Simulation summary

When a complex of Hf on the Zr site and N on the O site in monoclinic ZrO2 (charge 0, spin 1/2, on the O site with 3 Zr at a mean 2.09 Å, about C1 symmetry, nucleus: Zr with 6 O at 2.07 to 2.28 Å and 1 N at 2.12 Å, 2.12 Å from the atom with the most spin) is calculated with PBEsol on HSE06 geometries (remark: this charge is never the stable one), the ⁹¹Zr nuclear quadrupole coupling constant (NQCC) is -21.9 MHz and the site spin magnetisation (Voronoi-cell integration) is 0.006 electrons.
We ran DD-PBE0 on HSE06 geometries on a complex of Ga on the Hf site and an O vacancy in ordered Hf0.5Zr0.5O2 (No. 7) (polar orthorhombic phase, Hf and Zr in alternate (001) planes, charge -2, spin 1/2, on the O site with 2 Hf and 1 Zr at a mean 2.11 Å, about C1 symmetry, nucleus: Zr with 7 O at 2.05 to 2.30 Å, with the most spin) (remark: not checked against measurements) and found that its ⁹¹Zr nuclear quadrupole coupling constant (NQCC) is 24.9 MHz.